formula	symmetry	case	method	remark	substitution energy E_sub [eV]
rocksalt PbTe	-	point defect Sb_Te, on 1 of 16 sublattice sites	r²SCAN	doubtful	1.42
tetragonal Ca2Cl3PSn	P4/mmm	point defect Se_P, on 1 of 4 sublattice sites	PBEsol	-	-0.77
trigonal hafnium tantalum niobium nitride HfTaNb2N4	P3m1	point defect S_N (next to 3 Hf and 3 Nb), on 1 of 16 sublattice sites	r²SCAN	doubtful: it includes the strain energy of another functional's geometry	3.52
monoclinic In4S3Se	Pm	point defect Br_Se, on 1 of 4 sublattice sites	r²SCAN	-	0.56
Zr2NbN3	P-3m1	O substituting for N (next to 6 Zr), 1 in 12	MACE-MPA-0 (machine-learned potential)	-	-1.61
hexagonal BN	P-6m2	point defect O_N (site 1 of 2), on 1 of 24 sublattice sites	MACE-MPA-0 (machine-learned potential)	doubtful: it includes the strain energy of another functional's geometry	-0.92
tetragonal tantalum nitride Ta4N5	I4/m	point defect O_N (5-fold site), on 1 of 20 sublattice sites	r²SCAN	-	-1.39
β-Ag2Se	-	point defect Te_Se, on 1 of 8 sublattice sites	SevenNet-0 (machine-learned potential)	-	0.04
trigonal C2SiTa	P3m1	point defect N_C (next to 1 Si and 3 Ta), on 1 of 16 sublattice sites	MACE-MPA-0 (machine-learned potential)	-	-1.86
monoclinic Cd6S5Se	Cm	point defect Zn_Cd (site 1 of 6), on 1 of 18 sublattice sites	LDA	doubtful: it includes the strain energy of another functional's geometry	-0.35
anti-bixbyite Be3P2	-	point defect Cu_Be, on 1 of 24 sublattice sites	LDA	doubtful: it includes the strain energy of another functional's geometry	0.41
LiPt6Pd	P4/mmm	Cd substituting for Li, 1 in 4	PET-OMAD-S (machine-learned potential)	-	0.98
trigonal C4Si3Sn	P3m1	point defect N_C (site 1 of 4), biaxially strained by -1.5% in the ordered crystal's own (0001) plane, 1 out of 16	optB88-vdW	doubtful: it includes the strain energy of another functional's geometry	0.08
orthorhombic hafnium zirconium titanium oxide HfZrTi2O8	Cmm2	point defect Cl_O (site 2 of 4), on 1 of 16 sublattice sites	LDA	-	3.81
tetragonal YCoGa5 intermetallic	P4/mmm	point defect Ni_Co, on 1 of 4 sublattice sites	PET-OMat-S (machine-learned potential)	-	-0.05
monoclinic AsGa6Sb5	Cm	point defect Si_Ga (site 6 of 6), on 1 of 18 sublattice sites	revPBE	doubtful: it includes the strain energy of another functional's geometry	1.09
1H-CaAlSi	P-6m2	Ge substituting for Si, 1 in 8	r²SCAN	-	-0.24
cubic RuRhAgAl intermetallic	F-43m	point defect Mn_Ru, on 1 of 8 sublattice sites	MACE-MPA-0 (machine-learned potential)	-	-0.69
monoclinic yttrium aluminum silicide Y2AlSi2	C2/m	point defect As_Si, on 1 of 14 sublattice sites	r²SCAN	-	-0.87
ilmenite-type ZnGeO3	R-3	Ag substituting for Zn, 1 in 8	PBE	-	3.71
gamma-BLi3N2	-	point defect C_N, on 1 of 8 sublattice sites	MACE-MPA-0 (machine-learned potential)	-	3.00
AlB2-type B2Zr	-	point defect C_B, on 1 of 16 sublattice sites	SevenNet-0 (machine-learned potential)	-	1.63
RbLaTiO4	I4mm	N substituting for O (5-fold site), 1 in 20	MACE-MPA-0+D3(BJ) (machine-learned potential)	-	4.77
Li5Al4	C2/m	Zn substituting for Al (next to 3 Al and 11 Li), 1 in 32	r²SCAN	-	-0.10